Simulation summary

Within r2SCAN, AlGd [Pbcm] is found to have a bulk modulus of 62 GPa.
In6Ga [C2/m] was studied in r2SCAN, where its absorption of a small sphere in water (400 to 700 nm) equals 4.8 μm²/μm³ and its absorption of a small sphere in water (700 to 1350 nm) equals 1.4 μm²/μm³.